DFT results

| Formula | Space group | Method | Result |
|---|---|---|---|
| AuNi2Sn | Pmmn, orthorhombic | DFT-r2SCAN | electrons per atom (filled shells, Ni 3d) 9.0; band centre from the Fermi level (filled shells, Ni 3d) -1.59 eV; electrons per atom (filled shells, Au 5d) 9.6; band centre from the Fermi level (filled shells, Au 5d) -5.27 eV; electrons per atom (filled shells, Sn 5s) 1.5; band centre from the Fermi level (filled shells, Sn 5s) -8.54 eV |
| MgPtZr | Pnma, orthorhombic | DFT-r2SCAN | electrons per atom (filled shells, Zr 4d) 3.2; band centre from the Fermi level (filled shells, Zr 4d) -2.34 eV; electrons per atom (filled shells, Pt 5d) 9.0; band centre from the Fermi level (filled shells, Pt 5d) -4.02 eV |